DFT results

phonons at Γ and the response to a field (r2SCAN+rVV10) predicts that AgMg2InSe4 [Cm] has a static dielectric constant used in AMSET of 9.0 and an effective phonon energy for polar optical scattering of 24 meV.
r2SCAN+rVV10 predicts that In5Te6 [C2/m, no. 12] has a volume per atom of 30.4 A^3/atom.
Boltzmann equation in r2SCAN+rVV10, with Ca's mass set to 24.3 predicts that CaCd2S3 [Imm2, no. 44] (temperature: 300, mass of: Ca, mass: 24.3) has an average lattice thermal conductivity at 300 K (BTE, r2SCAN) with the atomic mass of one element changed of 3.97 W/mK, a maximum directional κL at 300 K from the r2SCAN phonon Boltzmann transport equation with one element's mass modified of 5.78 W/mK, a minimum over directions of the lattice thermal conductivity κl at 300 K from r2SCAN Boltzmann transport with mass substitution on one element of 2.97 W/mK, a κ_lat anisotropy ratio (max/min) at 300 K from the r2SCAN phonon BTE with mass substitution on a single element of 1.95, a mean phonon thermal conductivity of the isotopically pure crystal at 300 K from the Boltzmann transport equation in r2SCAN, with the mass of one element altered of 4.03 W/mK and a mean relative phonon linewidth at 300 K (BTE, r2SCAN, one element's mass changed) of 1.74 %.
r2SCAN+rVV10 gives NaGe3SbTe5 [R3m, no. 160] a G-modulus of 24 GPa and a tensile modulus of 60 GPa.
HSE06 predicts that Y2CuSe [R-3m, no. 166] has a theoretical bandgap energy of 0.00 eV.
r2SCAN+rVV10 predicts that CuHg2AlS4 [I-42m] has a bulk modulus B0 of 74 GPa.
PBEsol predicts that Tb2Co3Ge5 [Ibam, no. 72] (wavelength: 633, thickness: 10) has an average 400–700 nm optical absorption per particle volume for a small spherical nanoparticle in water of 11.2 μm² per μm³, an average 700–1350 nm optical absorption per particle volume for a small spherical nanoparticle in water of 5.9 μm² per μm³ and an imaginary part of the interband dielectric function averaged over 800–2500 nm of 27.4.
r2SCAN predicts that ordered MgSn0.5Ge0.5N2 [Pmn21, no. 31] has a volume per atom of 12.7 A^3/atom.
r2SCANh predicts that luzonite-type InGa3P4 [P-43m] has a static dielectric constant κ of 11.3.
r2SCAN gives Nb5S4 [I4/m] a magnetization M of 0.00 μB/atom.
r2SCAN+U predicts that Cu2VO3(AsO4) [Cm] has a G-modulus of 42 GPa and a tensile modulus of 110 GPa.
TASK predicts that Ho4CdS7 [Cm] (remark: 4f levels left out) has a theoretical Eg,dir^TASK − Eg,fund^TASK of 0.38 eV.
DD-r2SCANH with spin-orbit coupling gives orthorhombic BiVO4 a bandgap difference (lowest direct − fundamental, DD-r2SCANH) of 0.00 eV.
r2SCAN+rVV10 gives CaCuInTe3 [Cm, no. 8] a mass per unit volume of 4.90 g/cm³, an energy relative to the most stable decomposition products of 166 meV per atom and a cohesive energy (E_coh) of 3.45 eV per atom.
r2SCAN gives Pt6AuSn [Fm-3m, no. 225] a G-modulus of 44.3 GPa and a tensile modulus of 125 GPa.
r2SCAN gives the (001) surface plane of Hf2NbAl [P4/mmm, no. 123] a specific surface energy of 1.79 J/m^2.